{"compound": "Pb2 Se1 Te1", "space_group": "R-3m", "system": "under biaxial strain of +1% in the (0001) plane", "method": "PBEsol", "cell volume per atom [Å^3/atom]": 31}
{"compound": "Al1 Ga3 P4", "space_group": "P-4m2", "method": "r2SCAN", "G_Hill [GPa]": 56.13, "Hill Young's modulus EH [GPa]": 139.0, "elastic stiffness constant C11 [GPa]": 173.5, "elastic stiffness constant C12 [GPa]": 30.01, "elastic stiffness constant C13 [GPa]": 62.27}
{"compound": "lithium hydrosulfide", "space_group": "Ama2", "system": "applied [001]–[010] shear of +6.75%", "method": "PW91", "calculated smallest direct gap [eV]": 3.408}
{"compound": "Mo1 O6 W1", "space_group": "P4/mmm", "method": "CHGNet 0.3.0 (machine-learned potential)", "cell volume per atom [Å^3/atom]": 14}